DFT results

1. ordered CdS0.5Se0.5 (space group R3m): r2SCAN lattice constant a 4.244 Å, lattice constant c 83.29 Å
2. CdO (space group Fm-3m), Ni substituting for Cd, 1 in 16: LDA density of states within about 0.4 eV of the Fermi level 0.219 states/eV per atom, spin polarisation near the Fermi level -34.89 %, net spin moment of the cell 2.19 μB, largest spin moment on one atom 1.536 μB
3. niobium germanide (Nb3Ge) (space group Cmcm): r2SCAN density 8.527 g/cm³, mean distance to the nearest neighbour 2.769 Å, lattice constant a 6.066 Å, lattice constant b 9.544 Å, lattice constant c 4.727 Å, mean distance from Nb to its 11 nearest neighbours 2.896 Å; vs expt.: Nb3Ge (β-W type, Pm-3n): density 8.47 g/cm³ (X-ray density)
4. HfTi4C2N3 (space group R3m), Zr substituting for Ti (site 3 of 4), 1 in 16: r2SCAN substitution energy 0.3 eV
5. TaPt (space group Cmcm), (110) surface, 10.8 Å film: PBEsol density of states within about 0.2 eV of the Fermi level 1.003 states/eV per atom
6. titanium tantalum niobium carbide (TiTa2NbC4) (space group P4/mmm), neutral Nb_Ta, 32-atom supercell, referenced to the pure elements: PET-MAD-S 1.6 (machine-learned potential) defect formation energy 0.1 eV
7. Zr6Ga2Al (space group P-62m): PET-OMAD-S (machine-learned potential) (remark: without LO-TO splitting) top optical phonon 368 cm-1
8. (100)-oriented ordered CdS0.5Te0.5 surface (space group Pmn21), t_film = 10.9 Å: HSE06 mean distance to the nearest neighbour 2.583 Å, distance between the film's outermost nuclei 9.573 Å, shortest distance between two atoms 2.469 Å
9. MoCu5 intermetallic (space group P4/mmm), (110) facet, t_film = 5.4 Å: HSE12s (remark: doubtful: it includes the strain energy of another functional's geometry) surface energy 1.8 J/m2
10. TiNb5Co4Ni2 intermetallic (space group Imm2): BEEF-vdW density of states within about 0.4 eV of the Fermi level 1.021 states/eV per atom
11. tin germanide (Sn3Ge4) (space group P-1), neutral Sn_i, supercell size: 28 atoms: PBEsol density of states within about 0.4 eV of the Fermi level 0.159 states/eV per atom
12. BaZnGa2Al intermetallic (space group I-4m2), neutral Al_i, supercell size: 25 atoms: r2SCAN density of states within about 0.4 eV of the Fermi level 0.265 states/eV per atom
13. Mg6InBi5 intermetallic (space group P-1), (010) facet, t_film = 13.1 Å: vdW-DF-cx work function 3.9 eV
14. TaSn3S4Se4 (space group Pm): r2SCAN (remark: doubtful: it includes the strain energy of another functional's geometry) energy of formation -0.6 eV/atom
15. (101)-oriented ordered CoGa0.8Al0.2 surface (space group P4/mmm), t_film = 11.1 Å: PBEsol density of states within about 0.2 eV of the Fermi level 0.662 states/eV per atom, largest spin moment on one atom 1.316 μB
16. MgRhCuSn (space group F-43m): vdW-DF-cx density of states within about 0.2 eV of the Fermi level 0.406 states/eV per atom, mean Fermi velocity 8.027 10⁵ m/s
17. zinc-blende ZnS, Pt_Zn, substituted fraction x = 1/16: PBEsol substitution energy 3.2 eV
18. Co2PdNi4 intermetallic (space group R3m), (11-20) facet, t_film = 3.8 Å: PBEsol density of states within about 0.2 eV of the Fermi level 1.538 states/eV per atom, spin polarisation near the Fermi level -76.67 %, largest spin moment on one atom 1.981 μB
19. Ca2LaCu4Ga2 intermetallic (space group C2/m), (110) facet, t_film = 7.8 Å: HSE12 (remark: doubtful: it includes the strain energy of another functional's geometry) surface energy 1.1 J/m2
20. Hf2ZrCo3 intermetallic (space group P4/mmm), (110) facet, t_film = 8.8 Å: HSE06 (remark: doubtful) net moment 0.3 μB/atom
21. zirconium cobalt germanide (ZrCoGe) (space group Pnma), (001) facet, t_film = 3.6 Å: r2SCAN mean distance to the nearest neighbour 2.435 Å, distance between the film's outermost nuclei 2.243 Å, shortest distance between two atoms 2.306 Å
22. tantalum ruthenium germanide (TaRu3Ge2), (101) slab, ~11 Å thick, indexed on the ordered crystal's axes, outermost Ru replaced by Pd: HSE06 computed band gap 0.0 eV
23. manganese silicide (MnSi2), (001) slab, ≈15 Å thick, Si → Au substitution at the outermost Si sites: PBEsol mean distance to the nearest neighbour 2.445 Å, height between the outermost atoms 14.18 Å, distance from a replaced site to the nearest atom of the rest of the film 2.688 Å
24. LiMn3S4F2 (space group P-3m1), Se_S (3-fold site), substituted fraction x = 1/12: HSE06 density of states within about 0.4 eV of the Fermi level 0.151 states/eV per atom, spin polarisation near the Fermi level 99.59 %, net spin moment of the cell 36 μB, largest spin moment on one atom 4.314 μB
25. calcium cadmium iodide (Ca2CdI6) (space group P-31m), nanosheet, 4-layer-thick film: HSE06+D3 (remark: doubtful: the cell may not be fully relaxed) ionization energy 7.2 eV
26. Ti4CoAl3 intermetallic (space group Cm), (010) facet, t_film = 6.0 Å: LDA (remark: doubtful: it includes the strain energy of another functional's geometry) surface energy 2.1 J/m2
27. NiBF5 (space group C2/c), O substituting for F (site 1 of 3), 1 in 20: BEEF-vdW (remark: not the ground state; doubtful: it includes the strain energy of another functional's geometry) substitution energy 2.5 eV
28. ilmenite NiTiO3 (space group R-3), Ga_Ti, substituted fraction x = 1/8: r2SCAN (remark: not the ground state) net spin moment of the cell 15 μB, largest spin moment on one atom 1.638 μB
29. ordered Hf0.75Zr0.25S1.5Se0.5 (space group Pm), neutral V_Hf (site 3 of 3), 24-atom supercell, referenced to the pure elements: MACE-MPA-0+D3(BJ) (machine-learned potential) defect formation energy 6.7 eV
30. TaNi3 intermetallic (space group Pm-3n), Nb_Ta, substituted fraction x = 1/8: r2SCAN+SOC (remark: doubtful: it includes the strain energy of another functional's geometry) substitution energy 0.2 eV
31. Co2PdNi2 (space group R3m): PBEsol density of states within about 0.4 eV of the Fermi level 1.208 states/eV per atom, spin polarisation near the Fermi level -66.98 %, shear modulus (Hill average) 104.6 GPa, Young's modulus (Hill average) 271.6 GPa, elastic constant C11 399.5 GPa, elastic constant C12 158.5 GPa
32. Ba3Pd2Ga2 intermetallic (space group Immm), (010) facet, t_film = 9.8 Å: r2SCAN surface energy 0.6 J/m2